When lanthanum oxytelluride [P6₃/mmc] (at 600 K) is calculated with r2SCAN, the cutoff frequency for 50% of the phonon heat transport in 100 nm grains is 71 cm^-1 and the cutoff frequency for 90% of the phonon heat transport in 100 nm grains is 121 cm^-1. When MgAg₂GeTe₄ [I-42m] (at 300 K) is calculated with r²SCAN+rVV10, the cutoff frequency for 50% of the phonon heat transport in 100 nm grains is 37 cm^-1 and the cutoff frequency for 90% of the phonon heat transport in 100 nm grains is 88 cm^-1. We ran r2SCAN on GaScO₃ [C2/c] (at 300 K) and found that its cutoff frequency for 50% of the phonon heat transport in 100 nm grains is 99 cm^-1 and its cutoff frequency for 90% of the phonon heat transport in 100 nm grains is 258 cm^-1. When PdSeO3 [C2/m] (at 600 K) is calculated with r²SCAN+rVV10, the cutoff frequency for 50% of the phonon heat transport in 100 nm grains is 57 cm^-1 and the cutoff frequency for 90% of the phonon heat transport in 100 nm grains is 249 cm^-1. We ran r²SCAN+U on NiMg₂O₃ [Immm] (at 600 K) and found that its cutoff frequency for 50% of the phonon heat transport in 100 nm grains is 164 cm^-1 and its cutoff frequency for 90% of the phonon heat transport in 100 nm grains is 404 cm^-1. When RuPtSrO₆ [P312] (at 600 K) is calculated with r2SCAN, the cutoff frequency for 50% of the phonon heat transport in 100 nm grains is 67 cm^-1 and the cutoff frequency for 90% of the phonon heat transport in 100 nm grains is 161 cm^-1. When Na5Y4Si4O16F [I-4] (at 300 K) is calculated with r2SCAN, the cutoff frequency for 50% of the phonon heat transport in 100 nm grains is 65 cm^-1 and the cutoff frequency for 90% of the phonon heat transport in 100 nm grains is 279 cm^-1. When ThPbI₆ [P-31c] (at 300 K) is calculated with r²SCAN+rVV10, the cutoff frequency for 50% of the phonon heat transport in 100 nm grains is 20 cm^-1 and the cutoff frequency for 90% of the phonon heat transport in 100 nm grains is 111 cm^-1. When gallium telluride [R3m] (at 600 K) is calculated with r²SCAN+rVV10, the cutoff frequency for 50% of the phonon heat transport in 100 nm grains is 50 cm^-1 and the cutoff frequency for 90% of the phonon heat transport in 100 nm grains is 80 cm^-1. When LBO (LiB3O5) [Pna21] (at 300 K) is calculated with r2SCAN, the cutoff frequency for 50% of the phonon heat transport in 100 nm grains is 94 cm^-1 and the cutoff frequency for 90% of the phonon heat transport in 100 nm grains is 405 cm^-1. We ran r2SCAN on RuZnMg₂O₆ [R3] (at 300 K) and found that its cutoff frequency for 50% of the phonon heat transport in 100 nm grains is 72 cm^-1 and its cutoff frequency for 90% of the phonon heat transport in 100 nm grains is 226 cm^-1. We ran r²SCAN+rVV10 on BaSrS2 [P4/nmm] (at 300 K) and found that its cutoff frequency for 50% of the phonon heat transport in 100 nm grains is 66 cm^-1 and its cutoff frequency for 90% of the phonon heat transport in 100 nm grains is 124 cm^-1. We ran r²SCAN+U on Ba2YFeO6 [Fm-3m] (at 600 K) and found that its cutoff frequency for 50% of the phonon heat transport in 100 nm grains is 86 cm^-1 and its cutoff frequency for 90% of the phonon heat transport in 100 nm grains is 269 cm^-1. We ran r2SCAN on Sr4SnO6 [R-3c] (at 300 K) and found that its cutoff frequency for 50% of the phonon heat transport in 100 nm grains is 74 cm^-1 and its cutoff frequency for 90% of the phonon heat transport in 100 nm grains is 237 cm^-1. We ran r²SCAN+rVV10 on niobium oxytribromide [P-42₁m] (at 300 K) and found that its cutoff frequency for 50% of the phonon heat transport in 100 nm grains is 245 cm^-1 and its cutoff frequency for 90% of the phonon heat transport in 100 nm grains is 788 cm^-1. We ran r²SCAN+U on CoRb₂O₃ [Cmce] (at 300 K) and found that its cutoff frequency for 50% of the phonon heat transport in 100 nm grains is 42 cm^-1 and its cutoff frequency for 90% of the phonon heat transport in 100 nm grains is 209 cm^-1. When barbosalite (Fe₃P₂O₁₀H₂) (at 600 K) is calculated with r²SCAN+U, the cutoff frequency for 50% of the phonon heat transport in 100 nm grains is 79 cm^-1 and the cutoff frequency for 90% of the phonon heat transport in 100 nm grains is 248 cm^-1. When GdMnO3 [Pnma] (at 300 K) is calculated with r²SCAN+U, the cutoff frequency for 50% of the phonon heat transport in 100 nm grains is 80 cm^-1 and the cutoff frequency for 90% of the phonon heat transport in 100 nm grains is 388 cm^-1. When Sm3SbO3 [C2/m] (at 600 K) is calculated with r2SCAN, the cutoff frequency for 50% of the phonon heat transport in 100 nm grains is 54 cm^-1 and the cutoff frequency for 90% of the phonon heat transport in 100 nm grains is 157 cm^-1. When zirconium disulfide [P2₁/m] (at 600 K) is calculated with r2SCAN, the cutoff frequency for 50% of the phonon heat transport in 100 nm grains is 84 cm^-1 and the cutoff frequency for 90% of the phonon heat transport in 100 nm grains is 246 cm^-1. We ran r2SCAN on Pt₃Ba₂O₈ [R-3m] (at 600 K) and found that its cutoff frequency for 50% of the phonon heat transport in 100 nm grains is 75 cm^-1 and its cutoff frequency for 90% of the phonon heat transport in 100 nm grains is 223 cm^-1. When CrSbO₅ [C2/c] (at 300 K) is calculated with r²SCAN+U, the cutoff frequency for 50% of the phonon heat transport in 100 nm grains is 76 cm^-1 and the cutoff frequency for 90% of the phonon heat transport in 100 nm grains is 200 cm^-1. We ran r2SCAN on MgZn2BeO4 [I-42m] (at 600 K) and found that its cutoff frequency for 50% of the phonon heat transport in 100 nm grains is 111 cm^-1 and its cutoff frequency for 90% of the phonon heat transport in 100 nm grains is 268 cm^-1. When LiKSi₂O₅ [P2₁] (at 600 K) is calculated with r2SCAN, the cutoff frequency for 50% of the phonon heat transport in 100 nm grains is 175 cm^-1 and the cutoff frequency for 90% of the phonon heat transport in 100 nm grains is 681 cm^-1.